DFT results

Compound, Case, Functional, Remark, Result
tetragonal (P42/nmc) ZrO2 with Ba on 6.25% of the cation sites and Ta on 12.5% of the cation sites, "stress-free, one quasi-random Zr26Ta4Ba2O64 cell", r2SCAN+rVV10, "the tetragonal cell is distorted, and is tetragonal only on average", effective number of nearest neighbors of Ta 6.2; mean bond distance of Ta to its bonded neighbours 2.016 angstrom; effective number of nearest neighbors of Zr 6.5; mean bond distance of Zr to its bonded neighbours 2.147 angstrom; effective number of nearest neighbors of Ba 7.9; mean bond distance of Ba to its bonded neighbours 2.591 angstrom
Nb-doped KTaO3 perovskite (1 Nb replacing Ta per 8 f.u.), "stress-free, space group R3m", r2SCAN+rVV10, not checked against measurements, effective number of neighbours coordinating tantalum 6; Δr_max(Ta) from the ideal site 0.04 angstrom; average Nb–ligand bond length 1.988 angstrom; smallest nearest-neighbor distance around Nb 1.949 angstrom; effective number of neighbours coordinating niobium 5.9; Δr_max(Nb) from the ideal site 0.07 angstrom